Q: What does AM05 give for a sheet of Hf4SeS3Te4 (remark: doubtful: it includes the strain energy of another functional's geometry)?
A: The mixing enthalpy ΔH_mix with respect to HfSeTe and HfSTe in the same 2D structure is -0.541 meV/atom.